First-principles data

When cubic ZnAl5S8 in F-43m is calculated with GGA-PBEsol (remark: doubtful), the D(E) averaged from about 0.4 eV below to about 0.4 eV above EF is 0.159 states/eV per atom. When tetragonal Zr2Fe2In in P4/mbm is calculated with LDA, the D(E) averaged from about 0.4 eV below to about 0.4 eV above EF is 1.065 states/eV per atom, the spin polarization ratio near the Fermi energy is -22.22 % and the largest atomic spin magnetic moment is 1.498 Bohr magnetons. When a neutral S vacancy (V_S) (site 4 of 4) in monoclinic Hf2ZrTaS8 in P2/m (periodic cell with 24 atoms) is calculated with r2SCAN+D3(BJ), the D(E) averaged from about 0.4 eV below to about 0.4 eV above EF is 0.215 states/eV per atom. When Ga at the Ge position (Ga_Ge) in hexagonal Mn3Ge in P6_3/mmc (16.7% Ga-doped) is calculated with MS2 (remark: doubtful: the cells may be in different spin or electronic states, so their differences needn't come from the stated change), the D(E) averaged from about 0.4 eV below to about 0.4 eV above EF is 0.756 states/eV per atom, the spin polarization ratio near the Fermi energy is 6.16 %, the net spin magnetisation per cell is 28.45 Bohr magnetons and the largest atomic spin magnetic moment is 2.149 Bohr magnetons. When neutral antisite Ta on the Mo sublattice (Ta_Mo) (next to 8 Mo) in cubic Ta3Mo5 in Im-3m (periodic cell with 32 atoms) is calculated with MGGAC, the D(E) averaged from about 0.4 eV below to about 0.4 eV above EF is 0.591 states/eV per atom. We ran MS-B86bl on In substituting for Mg (site 2 of 2) in SrMg2Pt in R3m (12.5% In) and found that its D(E) averaged from about 0.4 eV below to about 0.4 eV above EF is 0.523 states/eV per atom. When monoclinic Hf4InGaC2 in C2/m is calculated with GGA-PBEsol, the D(E) averaged from about 0.4 eV below to about 0.4 eV above EF is 0.290 states/eV per atom and the mixing energy relative to Hf2GaC and Hf2InC in the P63/mmc structure is 10.66 meV atom⁻¹. We ran r2SCAN+rVV10 on CsCl-type PdCu and found that its D(E) averaged from about 0.4 eV below to about 0.4 eV above EF is 1.064 states/eV per atom. We ran LDA on tetragonal NiAu2In in P4/mmm and found that its D(E) averaged from about 0.4 eV below to about 0.4 eV above EF is 0.473 states/eV per atom. When tetragonal Fe4Co2SnSi in P-4m2 is calculated with r²SCAN, the D(E) averaged from about 0.4 eV below to about 0.4 eV above EF is 0.597 states/eV per atom, the spin polarization ratio near the Fermi energy is -33.94 % and the largest atomic spin magnetic moment is 2.888 Bohr magnetons. We ran HSE on neutral antisite Ta on the Ti sublattice (Ta_Ti) (next to 4 Ge and 6 Si) in orthorhombic Ti3TaGe2Si6 in C222 (periodic cell with 48 atoms) and found that its D(E) averaged from about 0.4 eV below to about 0.4 eV above EF is 0.209 states/eV per atom. We ran r2SCAN+SOC on P at the S position (P_S) (site 3 of 3) in hexagonal TaMo3S6Se2 in P-6m2 (site fraction 1/18) and found that its D(E) averaged from about 0.4 eV below to about 0.4 eV above EF is 0.267 states/eV per atom. When a neutral Mo vacancy (V_Mo) (site 3 of 3) in tetragonal NbWMo6 in P4/mmm (periodic cell with 32 atoms) is calculated with GGA-PBEsol, the D(E) averaged from about 0.4 eV below to about 0.4 eV above EF is 0.586 states/eV per atom. We ran HSE on monoclinic NiPtAg4Cu10 in Pm and found that its D(E) averaged from about 0.4 eV below to about 0.4 eV above EF is 0.264 states/eV per atom. When Mg substituting for Sn in BaAg2GaSn in P4/nmm (12.5% Mg) is calculated with HSEsol, the D(E) averaged from about 0.4 eV below to about 0.4 eV above EF is 0.415 states/eV per atom. When a neutral Se vacancy (V_Se) (site 1 of 9) in trigonal HfPt4Se9Te in P3m1 (periodic cell with 45 atoms) is calculated with r2SCAN+D3(BJ), the D(E) averaged from about 0.4 eV below to about 0.4 eV above EF is 0.216 states/eV per atom. We ran GGA-PBEsol on a neutral Rh vacancy in RhB in P63/mmc (32-atom cell) and found that its D(E) averaged from about 0.4 eV below to about 0.4 eV above EF is 0.189 states/eV per atom. When Nb substituting for Cr in CrPt6In in P4/mmm (1 in 4) is calculated with HSE, the D(E) averaged from about 0.4 eV below to about 0.4 eV above EF is 0.495 states/eV per atom, the spin polarization ratio near the Fermi energy is 7.41 %, the net spin magnetisation per cell is 12.39 Bohr magnetons and the largest atomic spin magnetic moment is 3.383 Bohr magnetons. We ran GGA-PBEsol on a neutral Pd-on-Fe antisite in MnFePd2Ni4 in Pmm2 (32-atom cell) and found that its D(E) averaged from about 0.4 eV below to about 0.4 eV above EF is 1.037 states/eV per atom, its spin polarization ratio near the Fermi energy is -18.63 %, its net spin magnetisation per cell is 34.8 Bohr magnetons and its largest atomic spin magnetic moment is 3.362 Bohr magnetons. When orthorhombic Ca5Zn3 in Fmmm is calculated with HSE, the D(E) averaged from about 0.4 eV below to about 0.4 eV above EF is 0.668 states/eV per atom. We ran LDA on tetragonal Cd2Sn2SeS2Te in P4mm and found that its D(E) averaged from about 0.4 eV below to about 0.4 eV above EF is 0.185 states/eV per atom. When trigonal KTlAu2Te2 in P-3m1 is calculated with AM05, the D(E) averaged from about 0.4 eV below to about 0.4 eV above EF is 0.065 states/eV per atom. We ran rev-vdW-DF2 on cubic YScInAl in F-43m and found that its D(E) averaged from about 0.4 eV below to about 0.4 eV above EF is 0.590 states/eV per atom. We ran SCAN+rVV10 on Ti2Te5Se in Pm and found that its D(E) averaged from about 0.4 eV below to about 0.4 eV above EF is 0.312 states/eV per atom.